Calculated properties

Crystal & Space group & Theory & Remark & Result & observed \\
\hline
Ac2Au2ZnSn & Pmma, orthorhombic & r2SCAN meta-GGA & - & magnetic moment 0.00 μ_B/atom & - \\
EuB8O7N4 & P1, triclinic & r2SCAN meta-GGA & - & incompressibility 77 GPa & - \\
ordered Cs1.5Li0.5S & P2_1/m, monoclinic & DD-r²SCANH with spin-orbit coupling & - & E_g^dir − E_g (DD-r2SCANH) 0.02 eV & - \\
AlRuReO6 & P4_2nm, tetragonal & r2SCAN meta-GGA & - & incompressibility 265 GPa & - \\
La4AsP2 & Cmc2_1, orthorhombic & r2SCAN meta-GGA & - & formation energy from the elements -1.54 eV atom⁻¹ & - \\
HgIn & R-3m, rhombohedral & r2SCAN meta-GGA & - & crystal density 10.16 g/cm^3; ΔE vs. competing phases -6 meV per atom; cohesive energy E_c 1.45 eV atom⁻¹; density of states at the Fermi level 0.43 per eV per atom & - \\
Ti4GeC3 & P63/mmc & r2SCAN meta-GGA & - & calculated band gap 0.00 eV & - \\
NaSbSe2 & C2/c, monoclinic & r²SCAN+rVV10 & - & crystal density 4.76 g/cm^3; cohesive energy E_c 3.08 eV atom⁻¹ & NaSbSe2 (β, NaCl type, high-temperature modification, Fm-3m): density = 4.68 g/cm³ (directly measured, not X-ray density) \\
S8O (cyclooctasulfur monoxide) & Cm, monoclinic & r²SCAN+D4 & - & calculated band gap 2.72 eV & - \\
Tl2PbSnS4 & P2_12_12, orthorhombic & r²SCAN+rVV10 & - & modulus of rigidity 8 GPa; Young's modulus 22 GPa & - \\
LiV2F7 & C222_1, orthorhombic & r²SCAN+rVV10 & the magnetic order is undecided & magnetic moment 0.40 μ_B/atom & - \\
Hf3GeO8 & I-42m & DFT (PBE) & - & crystal density 9.17 g/cm^3; ΔE vs. competing phases 12 meV per atom; cohesive energy E_c 6.98 eV atom⁻¹ & - \\
ScUS3 & Cmcm, orthorhombic & DFT (PBE) & - & V/N 20.8 A^3/atom & - \\
RbVF4 & P4/mbm, tetragonal & HSE06 hybrid DFT & - & calculated smallest direct gap 3.52 eV & - \\
rutile-type magnesium hydride & - & r2SCAN meta-GGA & - & formation energy from the elements -0.27 eV atom⁻¹ & formation enthalpy = -74.5 kJ/mol (rutile type, 298 K) \\
HoScS3 & R32 & HSE06 hybrid DFT & 4f levels left out & calculated band gap 2.87 eV & - \\
ordered Hg0.5Cd0.5O & Cmcm, orthorhombic & r2SCAN meta-GGA & - & crystal density 9.56 g/cm^3; ΔE vs. competing phases 33 meV per atom; cohesive energy E_c 2.62 eV atom⁻¹ & - \\
Rb4Co3I12 & R-3m, rhombohedral & r²SCAN+U+rVV10 & - & V/N 37.4 A^3/atom & - \\
CsMgFeTe3 & Cmcm, orthorhombic & HSE06 hybrid DFT & - & calculated band gap 1.40 eV & - \\
Na2CdGeSe4 & I-4 & r²SCAN+rVV10 & - & formation energy from the elements -0.82 eV atom⁻¹ & - \\
K3Fe5O10 & Cm, monoclinic & r2SCAN meta-GGA & - & largest site-resolved magnetic moment 3.82 μ_B; saturation magnetization 0.15 T; lowest energy among non-FM spin configurations, referenced to FM -87 meV per magnetic atom & - \\
CaSbO2Cl & Pbcm, orthorhombic & r2SCAN meta-GGA & - & V/N 17.3 A^3/atom & - \\
Li7Pd2As3 & P3m1, trigonal & r2SCAN meta-GGA & - & magnetic moment 0.00 μ_B/atom & - \\
Ga2(PO4)F3 & R3 & r2SCAN meta-GGA & - & magnetic moment 0.00 μ_B/atom & - \\
HfTeSe & P3m1 & r²SCAN+D3 & - & V/N 28.1 A^3/atom & - \\
La3SmAl2 & Pmc21 & r2SCAN meta-GGA & - & crystal density 5.70 g/cm^3; ΔE vs. competing phases 22 meV per atom; density of states at the Fermi level 0.91 per eV per atom & - \\
HfNb2C3 & P-3m1, trigonal & r2SCAN meta-GGA & - & magnetic moment 0.00 μ_B/atom & - \\
orthorhombic CeFeO3 & - & HSE06 hybrid DFT & - & calculated band gap 2.18 eV & - \\
Ag2ReCl6 (silver hexachlororhenate) & Fm-3m, cubic & r2SCAN meta-GGA & - & magnetic moment 0.00 μ_B/atom & - \\
NaCdCl3 & R-3 & DD-RSH-CAM with spin-orbit coupling & - & calculated band gap 7.27 eV & - \\
FeIrGe & F-43m, cubic & DFT (PBE) & - & formation energy from the elements -0.11 eV atom⁻¹ & - \\
Li2Si2O5 (lithium disilicate) & I222, orthorhombic & r2SCAN meta-GGA & - & crystal density 2.52 g/cm^3; cohesive energy E_c 5.73 eV atom⁻¹ & Li2Si2O5 (phase not stated): density = 2.45 g/cm³ (single crystal) \\